Simulation summary

Q: What does PBEsol+DMFT give for Ga1 Pt1 Ti6 (Pm-3)?
A: The maximum PM-phase persistent d-shell moment is 0.237 Bohr magnetons, the maximum instantaneous local moment of a d shell is 1.655 Bohr magnetons and the effective mass enhancement is 1.225.

Q: What does PBEsol+DMFT give for SrHfCoAs2 (I-4m2)?
A: The maximum PM-phase persistent d-shell moment is 0.685 Bohr magnetons, the maximum instantaneous local moment of a d shell is 1.547 Bohr magnetons and the effective mass enhancement is 1.965.

Task: estimate the PBEsol+DMFT result for Hf2MoSiC4 (P3m1) (+1.5% uniaxial strain along [1-100]).
Answer: maximum PM-phase persistent d-shell moment 0.209 Bohr magnetons, maximum instantaneous local moment of a d shell 1.733 Bohr magnetons and effective mass enhancement 1.145

Task: estimate the PBEsol+DMFT result for Al5 Co1 Ru4 (P4/mmm).
Answer: maximum PM-phase persistent d-shell moment 0.151 Bohr magnetons, maximum instantaneous local moment of a d shell 1.398 Bohr magnetons and effective mass enhancement 1.226

Task: estimate the PBEsol+DMFT result for C1 Ca1 Ni1 (P4_2/mmc) (with the lattice vectors of CaNiN).
Answer: maximum PM-phase persistent d-shell moment 0.000 Bohr magnetons, maximum instantaneous local moment of a d shell 0.923 Bohr magnetons and effective mass enhancement 1.065

Task: estimate the PBEsol+DMFT result for Ta2V2AlSn (C2/m).
Answer: maximum PM-phase persistent d-shell moment 0.274 Bohr magnetons, maximum instantaneous local moment of a d shell 1.901 Bohr magnetons and effective mass enhancement 1.192

Task: estimate the PBEsol+DMFT result for Cl5 Nb1 Rb2 Se1 (I4mm) (pressure: 6 GPa).
Answer: maximum PM-phase persistent d-shell moment 0.074 Bohr magnetons and maximum instantaneous local moment of a d shell 1.573 Bohr magnetons

Q: What does PBEsol+DMFT give for Ir3 Ni1 Ru2 Sc6 (C2/m)?
A: The maximum PM-phase persistent d-shell moment is 0.049 Bohr magnetons, the maximum instantaneous local moment of a d shell is 1.417 Bohr magnetons and the effective mass enhancement is 1.066.

Task: estimate the PBEsol+DMFT result for Al2 Pt4 Ti1 Y1 (P-6m2).
Answer: maximum PM-phase persistent d-shell moment 0.196 Bohr magnetons, maximum instantaneous local moment of a d shell 1.589 Bohr magnetons and effective mass enhancement 1.077

Task: estimate the PBEsol+DMFT result for cubic Laves phase TiCo2.
Answer: maximum PM-phase persistent d-shell moment 0.221 Bohr magnetons, maximum instantaneous local moment of a d shell 1.633 Bohr magnetons and effective mass enhancement 1.401

Q: What does PBEsol+DMFT give for Ti6AlGaC2 (Fm-3m)?
A: The maximum PM-phase persistent d-shell moment is 0.107 Bohr magnetons, the maximum instantaneous local moment of a d shell is 1.600 Bohr magnetons and the effective mass enhancement is 1.191.

Task: estimate the PBEsol+DMFT result for Ru2Rh (P-6m2).
Answer: maximum PM-phase persistent d-shell moment 0.128 Bohr magnetons, maximum instantaneous local moment of a d shell 1.613 Bohr magnetons and effective mass enhancement 1.198